First-principles data

Formula & Symmetry & Functional & Remark & Magnetic moment per atom [μB/atom] \\
\hline
CaTl4O3 & #166 & DFT (r2SCAN) & - & 0.00 \\
CuSc2N & #129 & DFT (r2SCAN) & the magnetic order is undecided & 0.06 \\
Be4ZnTe5 & #156 & DFT (r2SCAN) & - & 0.00 \\
Bi2Ni2Hf2KSb & #156 & DFT (r2SCAN) & - & 0.00 \\
AlBa2SbTe5 & #62 & r2SCAN+rVV10 & - & 0.00 \\
spinel LiTi2O4 & Fd-3m & DFT (r2SCAN) & the magnetic order is undecided & 0.08 \\
Cr3BO6 & Pnma & r2SCAN+U & the magnetic order is undecided & 0.00 \\
Be2ZnAs2 & P-421m & r2SCANh & - & 0.00 \\
Sc2GeSe & #166 & DFT (r2SCAN) & - & 0.00 \\
CoTe & #194 & DFT (r2SCAN) & - & 0.00 \\
GeSiN2 & Pna21 & DFT (r2SCAN) & - & 0.00 \\
Ta2PdSe6 & C2/m & r2SCAN+rVV10 & - & 0.00 \\
ordered Cd0.5Zn0.5AsP & #20 & DFT (r2SCAN) & - & 0.00 \\
PtFeKO4 & #62 & r2SCAN+U & - & 0.00 \\
MgBeSiO4 & Cmcm & DFT (r2SCAN) & - & 0.00 \\
MgBi2Y6NaTe6 & #156 & r2SCAN+rVV10 & - & 0.00 \\